| formula | case | method | shortest non-bonded adsorbate H to surface H distance [Å] | largest Δr(Si–N) upon adsorption [Å] |
|---|---|---|---|---|
| SiH3(NMe2) adsorbed on Si(110), with one H on each top Si atom | 0.80 intact molecules per nm² | r2SCAN+rVV10 | 2.27 | 0.011 |